DFT results

[PET-MAD-S 1.6 (machine-learned potential)] VTa3C2P2 (space group P-3m1): B_0 = 211 GPa
[PBEsol] Ni3Pd2PtMn4 (space group P4mm): B_0 = 175 GPa
[PET-OMat-S (machine-learned potential)] InCuNi2 (space group Pmmn): B_0 = 139 GPa
[MACE-MPA-0 (machine-learned potential)] V3Mg2O8 (space group C2/m): B_0 = 84 GPa